DFT results

Crystal & Case & Functional & Calculated Eg (direct) [eV] \\
\hline
WSeTe & freestanding sheet & rev-vdW-DF2 & 1.411 \\
Bi2Se3 (bismuth selenide) & freestanding sheet & LDA & 1.215 \\
InSe (indium monoselenide) & freestanding sheet, bilayer, 180° twist, Se on top of Se & LDA & 1.115 \\
WSe2 & sheet, two layers, parallel, Se over Se & r2SCAN+rVV10 & 1.777 \\